HSE06 run on amorphous Sn-Zn oxide (Sn:Zn = 1:2) (remark: a learned potential made the glass; not checked against measurements) finished: Sn contribution to the VBM = 1 %, Zn contribution to the VBM = 15 %, O contribution to the VBM = 84 %